Computed values

formula & case & method & remark & result \\
\hline
polar o-phase (Pca21) Hf$_{0.5}$Zr$_{0.5}$O$_2$ (001) layer between two grounded Ni (001) contacts & 10 cation planes in the ordered alloy film, lattice mismatch taken up by straining the fcc nickel, sharp-interface monodomain model, polarization relative to the cubic fluorite parent & PBEsol on r²SCAN+rVV10 geometries & the same calculation in HSE06 missed its lab check & electron barrier Φ$_e$ at the interface with negative bound polarization charge 1.72 eV; conduction-band offset from the electrode Fermi level (P toward the interface) 2.18 eV; E$_F$ − E$_V$ at the interface that the polarisation points away from 2.32 eV; hole Schottky barrier height with polarization pointing toward the interface 1.86 eV \\
shorted KNbO$_3$ FeCAP (P4mm phase, (001) orientation) with SrO-terminated SrNbO$_3$(001) on both sides & 17 cation planes thick, ending in NbO2, cubic perovskite SrNbO3 strained to fit the film, started as one domain, polarity named as it started & PBEsol on r²SCAN+rVV10 geometries & the same calculation in HSE06 missed its lab check; the film split into two opposed domains, so its polarization and field are only means; sensitive to the k-mesh; carriers spilled into the film in r2SCAN+rVV10, so barriers and fields reflect a pinned band edge, not the interface; rough, as the potential in the film isn't linear & electron barrier Φ$_e$ at the interface with negative bound polarization charge -0.51 eV; conduction-band offset from the electrode Fermi level (P toward the interface) -0.42 eV; E$_F$ − E$_V$ at the interface that the polarisation points away from 2.04 eV; hole Schottky barrier height with polarization pointing toward the interface 1.94 eV \\
a shorted capacitor of polar (Pca21) ZrO2 (001) between W(110) electrodes & 8 cation planes thick, bcc W strained to fit the film, abrupt single-domain model, polarization counted from cubic fluorite, with 1/2 O removed and 1/2 F added for each outermost cation at its top interface, polarized toward the top interface & PBEsol on r²SCAN+rVV10 geometries & the same calculation in HSE06 missed its lab check & electron barrier Φ$_e$ at the interface with negative bound polarization charge 1.31 eV; conduction-band offset from the electrode Fermi level (P toward the interface) 1.27 eV; E$_F$ − E$_V$ at the interface that the polarisation points away from 2.53 eV; hole Schottky barrier height with polarization pointing toward the interface 2.57 eV \\
short-circuited Ru(0001)/Pca2_1-ZrO$_2$(111)/Ru(0001) heterostructure & 6 cation planes thick, hcp Ru strained to fit the film, abrupt single-domain model, polarization counted from cubic fluorite, with 1/2 O added for each outermost cation at its top interface, polarized toward the top interface & TASK on r²SCAN+rVV10 geometries & the same calculation in HSE06 missed its lab check & electron barrier Φ$_e$ at the interface with negative bound polarization charge 2.03 eV; conduction-band offset from the electrode Fermi level (P toward the interface) 2.62 eV; E$_F$ − E$_V$ at the interface that the polarisation points away from 3.08 eV; hole Schottky barrier height with polarization pointing toward the interface 2.49 eV \\
a shorted capacitor of wurtzite Zn0.67Mg0.33O (0001) between Ti(0001) electrodes & 8 cation planes thick, ordered alloy with zigzag chains of the rarer cation, hcp Ti strained to fit the film, single domain & PBEsol with a finer k-mesh on r²SCAN+rVV10 geometries & the same calculation in HSE06 missed its lab check; an electrode reconstructed; an interface reacted; a band edge is near the Fermi level in r2SCAN+rVV10, so carriers may spill into the film & electron barrier Φ$_e$ at the interface with negative bound polarization charge -0.56 eV; conduction-band offset from the electrode Fermi level (P toward the interface) -0.38 eV; E$_F$ − E$_V$ at the interface that the polarisation points away from 2.17 eV; hole Schottky barrier height with polarization pointing toward the interface 2.00 eV \\
short-circuited metal-ferroelectric-metal capacitor with (001)-oriented Pca21 Hf$_{0.5}$Zr$_{0.5}$O$_2$ and RuAl(110) electrodes & 8 cation planes, ordered alloy, strained CsCl-type RuAl (film lattice), abrupt monodomain, P vs cubic fluorite, +1/2 H per outermost cation at the top interface, P away from the top interface & r²SCAN+rVV10 & the same calculation in HSE06 missed its lab check & electron barrier Φ$_e$ at the interface with negative bound polarization charge 1.48 eV; conduction-band offset from the electrode Fermi level (P toward the interface) 1.70 eV; E$_F$ − E$_V$ at the interface that the polarisation points away from 3.14 eV; hole Schottky barrier height with polarization pointing toward the interface 2.92 eV \\
short-circuited Mo(110)/wurtzite Al$_{0.67}$Sc$_{0.33}$N(0001)/Mo(110) capacitor & 8 cation planes thick, ordered alloy with zigzag chains of the rarer cation, bcc Mo strained to fit the film, abrupt single-domain model, with Al in place of the metal of the electrode's first plane at its top interface, polarized toward the top interface & RPBE on r²SCAN+rVV10 geometries & the same calculation in HSE06 missed its lab check; an electrode reconstructed & electron barrier Φ$_e$ at the interface with negative bound polarization charge 0.91 eV; conduction-band offset from the electrode Fermi level (P toward the interface) 1.21 eV; E$_F$ − E$_V$ at the interface that the polarisation points away from 2.10 eV; hole Schottky barrier height with polarization pointing toward the interface 1.80 eV \\
MFM capacitor at V = 0 (film: Pca21 Hf$_{0.5}$Zr$_{0.5}$O$_2$ (001), both electrodes: TiN (111) with N termination) & abrupt monodomain MFM stack, ordered alloy of 10 cation layers, rs-TiN strained to the ferroelectric's lattice, P with respect to cubic fluorite & HSE06 band edges on the r²SCAN+rVV10 line-up & this method missed its lab check; an electrode reconstructed & electron barrier Φ$_e$ at the interface with negative bound polarization charge 3.04 eV; conduction-band offset from the electrode Fermi level (P toward the interface) 4.69 eV; E$_F$ − E$_V$ at the interface that the polarisation points away from 2.75 eV; hole Schottky barrier height with polarization pointing toward the interface 1.10 eV \\
short-circuited Mo(110)/Pca2_1-HfO$_2$(001)/Mo(110) heterostructure & 8 cation planes thick, bcc Mo strained to fit the film, abrupt single-domain model, polarization counted from cubic fluorite, with 1/2 H added for each outermost cation at its top interface, polarized toward the top interface & RPBE on r²SCAN+rVV10 geometries & the same calculation in HSE06 missed its lab check & electron barrier Φ$_e$ at the interface with negative bound polarization charge 1.79 eV; conduction-band offset from the electrode Fermi level (P toward the interface) 2.10 eV; E$_F$ − E$_V$ at the interface that the polarisation points away from 2.79 eV; hole Schottky barrier height with polarization pointing toward the interface 2.47 eV \\
MFM capacitor at V = 0 (film: Pca21 Hf$_{0.5}$Zr$_{0.5}$O$_2$ (001), both electrodes: IrO$_2$ (100) with O termination) & 8 cation planes thick, ordered alloy, rutile IrO2 strained to fit the film, abrupt single-domain model, polarization counted from cubic fluorite, with 1/2 O removed and 1/2 F added for each outermost cation at its top interface, polarized toward the top interface & HSE06 band edges on the r²SCAN+rVV10 line-up & this method missed its lab check; an electrode reconstructed; the film became distorted at an interface & electron barrier Φ$_e$ at the interface with negative bound polarization charge 4.10 eV; conduction-band offset from the electrode Fermi level (P toward the interface) 2.34 eV; E$_F$ − E$_V$ at the interface that the polarisation points away from 1.66 eV; hole Schottky barrier height with polarization pointing toward the interface 3.42 eV \\
a shorted capacitor of polar (Pca21) Hf0.5Zr0.5O2 (001) between W(110) electrodes & 8 cation planes thick, ordered alloy, bcc W strained to fit the film, abrupt single-domain model, polarization counted from cubic fluorite, with Hf in place of all the outermost cations at its top interface, polarized toward the top interface & TASK on r²SCAN+rVV10 geometries & the same calculation in HSE06 missed its lab check & electron barrier Φ$_e$ at the interface with negative bound polarization charge 1.86 eV; conduction-band offset from the electrode Fermi level (P toward the interface) 2.34 eV; E$_F$ − E$_V$ at the interface that the polarisation points away from 3.49 eV; hole Schottky barrier height with polarization pointing toward the interface 3.01 eV \\
polar o-phase (Pca21) HfO$_2$ (111) layer between two grounded Au (111) contacts & monodomain ferroelectric 6 cation layers thick, fcc Au strained to be commensurate with it, sharp interfaces, zero of polarization at cubic fluorite & PBEsol with a finer k-mesh on r²SCAN+rVV10 geometries & the same calculation in HSE06 missed its lab check; the electrode is strained by up to 7.7%; an electrode reconstructed & electron barrier Φ$_e$ at the interface with negative bound polarization charge 2.32 eV; conduction-band offset from the electrode Fermi level (P toward the interface) 1.80 eV; E$_F$ − E$_V$ at the interface that the polarisation points away from 2.05 eV; hole Schottky barrier height with polarization pointing toward the interface 2.56 eV \\
short-circuited Ni(001)/wurtzite AlN(0001)/Ni(001) capacitor & 8-cation-layer film, fcc Ni electrodes strained to the film's lattice, monodomain, sharp interfaces & HSE06 band edges on the r²SCAN+rVV10 line-up & this method missed its lab check; the electrode is strained by up to 5.8% & electron barrier Φ$_e$ at the interface with negative bound polarization charge 3.07 eV; conduction-band offset from the electrode Fermi level (P toward the interface) 3.18 eV; E$_F$ − E$_V$ at the interface that the polarisation points away from 2.60 eV; hole Schottky barrier height with polarization pointing toward the interface 2.49 eV \\
short-circuited Ru(0001)/Pca2_1-Hf$_{0.5}$Zr$_{0.5}$O$_2$(111)/Ru(0001) heterostructure & 6 cation planes thick, ordered alloy, hcp Ru strained to fit the film, abrupt single-domain model, polarization counted from cubic fluorite, with Sn in place of all the outermost cations at its top interface, polarized toward the top interface & LDA on r²SCAN+rVV10 geometries & the same calculation in HSE06 missed its lab check & electron barrier Φ$_e$ at the interface with negative bound polarization charge 1.52 eV; conduction-band offset from the electrode Fermi level (P toward the interface) 1.87 eV; E$_F$ − E$_V$ at the interface that the polarisation points away from 2.47 eV; hole Schottky barrier height with polarization pointing toward the interface 2.13 eV \\
tetragonal KNbO$_3$(001) thin film (space group P4mm) with vanadium (001) top and bottom electrodes shorted together & 16 cation planes thick, ending in NbO2 below and KO above, bcc V strained to fit the film, abrupt single-domain model, polarized away from the top interface, reached by spontaneous reversal from the opposite polarity & HSE06 band edges on the r²SCAN+rVV10 line-up & this method missed its lab check; the electrode is strained by up to 5.8%; sensitive to the k-mesh; carriers spilled into the film in r2SCAN+rVV10, so barriers and fields reflect a pinned band edge, not the interface & electron barrier Φ$_e$ at the interface with negative bound polarization charge -0.15 eV; conduction-band offset from the electrode Fermi level (P toward the interface) -0.01 eV; E$_F$ − E$_V$ at the interface that the polarisation points away from 3.07 eV; hole Schottky barrier height with polarization pointing toward the interface 2.92 eV \\
a shorted capacitor of tetragonal (P42/nmc) ZrO2 (100) between N-ended TiN(111) electrodes & 8 cation planes thick, clamped to the polar phase's lattice, pseudocubic indices, fourfold axis in the plane along the polar phase's long axis, rock-salt TiN strained to fit the film, abrupt single-domain model & TASK on r²SCAN+rVV10 geometries & the same calculation in HSE06 missed its lab check; an electrode reconstructed & average electron Schottky barrier of the top and bottom interfaces 2.06 eV; hole barrier height averaged over both interfaces 3.26 eV \\